Calculated properties

* cubic strontium nitrate (Sr(NO3)2) [Pa-3, No. 205], O_i defect: DD-RSH-CAM (+/0) level relative to the valence band maximum 3.40 eV, (+/0) level's depth below the conduction band minimum 5.86 eV, (0/-) level relative to the valence band maximum 5.46 eV, (0/-) level's depth below the conduction band minimum 3.80 eV, (-/2-) level relative to the valence band maximum 6.70 eV, (-/2-) level's depth below the conduction band minimum 2.56 eV